Task: estimate the DFT-PBE result for a neutral Ta interstitial in TaW2MoSe8 (Pmm2) (24-atom cell) (remark: doubtful).
Answer: density of states N(E) averaged over approximately EF ± 0.4 eV 0.419 states/eV per atom

Task: estimate the AM05 result for Bi substituting for Ge (site 1 of 4) in Sn2Si3CGe4 (Imm2) (25% Bi).
Answer: density of states N(E) averaged over approximately EF ± 0.4 eV 0.182 states/eV per atom

Q: What does DFT-PBE give for a Bi dopant on a Sb site (BiSb) in β-AgMgSb (1/8 substitution)?
A: The density of states N(E) averaged over approximately EF ± 0.4 eV is 0.319 states/eV per atom.

Task: estimate the DFT-PBEsol result for a neutral interstitial O atom (O_i) in theta-TaN (36 atoms per supercell).
Answer: density of states N(E) averaged over approximately EF ± 0.4 eV 0.046 states/eV per atom

Q: What does DFT-r2SCAN give for rhombohedral Ti2CrWC4 (R-3m, no. 166)?
A: The density of states N(E) averaged over approximately EF ± 0.4 eV is 0.456 states/eV per atom.

Q: What does DFT-r2SCAN give for a F dopant on a N site (FN) (next to 6 Zr) in triclinic Hf3Zr4N7 (P-1, no. 2) (1/14 substitution)?
A: The density of states N(E) averaged over approximately EF ± 0.4 eV is 0.310 states/eV per atom.

Task: estimate the optB88-vdW result for CrNbS4 (P-6m2) (remark: doubtful: a missing or small moment may come from starting with too little spin, or none).
Answer: density of states N(E) averaged over approximately EF ± 0.4 eV 0.511 states/eV per atom

Q: What does DFT-PBE give for a Hf dopant on a Zr site (HfZr) in trigonal ZrReSi (P31m, no. 157) (1/9 substitution)?
A: The density of states N(E) averaged over approximately EF ± 0.4 eV is 0.271 states/eV per atom.

Q: What does DFT-PBEsol give for a Zr dopant on a Hf site (ZrHf) (site 1 of 3) in rhombohedral Hf3TiC2N2 (R3m, no. 160) (16.7% Zr substitution)?
A: The density of states N(E) averaged over approximately EF ± 0.4 eV is 0.260 states/eV per atom.

Q: What does DFT (LDA) give for a neutral C monovacancy (VC) (next to 6 Zr) in rhombohedral Zr3MoC4 (R-3m, no. 166) (32 atoms per supercell)?
A: The density of states N(E) averaged over approximately EF ± 0.4 eV is 0.289 states/eV per atom.

Q: What does DFT-PBEsol give for Cu3AsSe4 (Fmm2)?
A: The density of states N(E) averaged over approximately EF ± 0.4 eV is 0.392 states/eV per atom.

Task: estimate the DFT-PBEsol result for a Ge dopant on a Ga site (Ge_Ga) (4-fold site) in trigonal GaVC2 (P3m1, no. 156) (1/8 substitution).
Answer: density of states N(E) averaged over approximately EF ± 0.4 eV 0.392 states/eV per atom

Q: What does PW91 give for hP12-WB2 (remark: doubtful: the average over energy may be far from the value at the Fermi level itself, and can even change the other way)?
A: The density of states N(E) averaged over approximately EF ± 0.4 eV is 0.278 states/eV per atom.

Task: estimate the rev-vdW-DF2 result for trigonal WMo3N4 (P-3m1, no. 164).
Answer: density of states N(E) averaged over approximately EF ± 0.4 eV 0.393 states/eV per atom

Task: estimate the DFT-PBE result for orthorhombic Pd2GeSi (Pmc21, no. 26).
Answer: density of states N(E) averaged over approximately EF ± 0.4 eV 0.289 states/eV per atom

Q: What does DFT (LDA) give for a C dopant on an As site (CAs) (site 1 of 2) in orthorhombic In4NAs2Sb (Pmm2, no. 25) (12.5% C substitution)?
A: The density of states N(E) averaged over approximately EF ± 0.4 eV is 0.183 states/eV per atom.

Task: estimate the DFT-PBE result for cubic Ti3InN4 (Pm-3m, no. 221).
Answer: density of states N(E) averaged over approximately EF ± 0.4 eV 0.462 states/eV per atom

Q: What does DFT-PBE give for a P dopant on a C site (P_C) in hexagonal Tl2VCS (P-6m2, no. 187) (1/7 substitution)?
A: The density of states N(E) averaged over approximately EF ± 0.4 eV is 0.448 states/eV per atom, the degree of spin polarisation around EF is 53.96 %, the total magnetic moment per cell is 7.395 Bohr magnetons and the highest spin moment of any atom is 1.245 Bohr magnetons.

Task: estimate the GFN1-xTB (tight binding) result for hexagonal NbTiS4 (P-6m2, no. 187) (remark: doubtful: it relaxed to a cell whose proportions differ from the given one's by over 8%).
Answer: density of states N(E) averaged over approximately EF ± 0.4 eV 0.907 states/eV per atom

Task: estimate the DFT-PBEsol result for monoclinic Pb2Ge2Se2STe3 (Cm, no. 8).
Answer: density of states N(E) averaged over approximately EF ± 0.4 eV 0.479 states/eV per atom

Q: What does DFT-PBEsol give for cubic Pb2ZrNbO6 (Fm-3m, no. 225)?
A: The density of states N(E) averaged over approximately EF ± 0.4 eV is 0.363 states/eV per atom, the highest Gamma-point phonon wavenumber of the calculated cell is 791.0 cm⁻¹, the Hill shear modulus is 53.99 GPa, the aggregate Young's modulus Y (VRH) is 147.1 GPa, the Voigt-Reuss-Hill Poisson ratio ν_VRH is 0.362 and the aggregate compressional wave velocity VP is 5.510 km s⁻¹.

Task: estimate the DFT-PBE result for a neutral Ge monovacancy (VGe) in rhombohedral SnGe (R-3m, no. 166) (28 atoms per supercell).
Answer: density of states N(E) averaged over approximately EF ± 0.4 eV 0.290 states/eV per atom

Task: estimate the DFT-r2SCAN result for a Ni substitutional (NiRu) in cubic Ru (Fm-3m, no. 225) (1/27 substitution).
Answer: density of states N(E) averaged over approximately EF ± 0.4 eV 0.995 states/eV per atom

Task: estimate the WC result for a Si dopant on an As site (SiAs) in tetragonal Pt5CdAs (P4/mmm, no. 123) (1/4 substitution) (remark: doubtful).
Answer: density of states N(E) averaged over approximately EF ± 0.4 eV 0.478 states/eV per atom

Task: estimate the DFT-PBEsol result for orthorhombic Ta3Ti5Si8 (Pmm2, no. 25).
Answer: density of states N(E) averaged over approximately EF ± 0.4 eV 0.592 states/eV per atom

Task: estimate the DFT-r2SCAN result for Ge7C (P3m1).
Answer: density of states N(E) averaged over approximately EF ± 0.4 eV 0.104 states/eV per atom

Q: What does DFT-r2SCAN give for a neutral B-on-C antisite defect (BC) (next to 1 C and 8 Nb) in monoclinic Nb6BC3 (C2, no. 5) (30 atoms per supercell)?
A: The density of states N(E) averaged over approximately EF ± 0.4 eV is 0.366 states/eV per atom.

Q: What does DFT-r2SCAN give for a Fe dopant on a Co site (FeCo) (site 1 of 4) in rhombohedral TaNb3Co8 (R3m, no. 160) (12.5% Fe substitution)?
A: The density of states N(E) averaged over approximately EF ± 0.4 eV is 1.062 states/eV per atom, the degree of spin polarisation around EF is -2.87 %, the total magnetic moment per cell is 14.28 Bohr magnetons and the highest spin moment of any atom is 2.588 Bohr magnetons.

Q: What does AM05 give for Nb2CAs MAX phase?
A: The density of states N(E) averaged over approximately EF ± 0.4 eV is 0.358 states/eV per atom.

Task: estimate the DFT-PBEsol result for a vanadium dopant on a Nb site (next to 6 N) in orthorhombic Nb3CN2 (Amm2, no. 38) (16.7% V substitution) (remark: doubtful: the average over energy may be far from the value at the Fermi level itself, and can even change the other way).
Answer: density of states N(E) averaged over approximately EF ± 0.4 eV 0.444 states/eV per atom

Q: What does DFT-PBE give for IrRh4Al5 (P4/m) (remark: doubtful)?
A: The density of states N(E) averaged over approximately EF ± 0.4 eV is 0.270 states/eV per atom.

Q: What does PBE+D4 give for hexagonal Ag2Cd (P63/mmc, no. 194)?
A: The density of states N(E) averaged over approximately EF ± 0.4 eV is 0.329 states/eV per atom.